CoPtPdZn in Pmm2, +2% biaxial strain in the (100) plane, other dimensions held / DFT (PBE) / net magnetic moment: 0.60 μB per atom
LaAgOS in P3m1, +0.8% biaxial strain in the (0001) plane / DFT (PBEsol) (remark: doubtful: the gap is so narrow that the bands may be crossed or inverted) / calculated band gap: 0.11 eV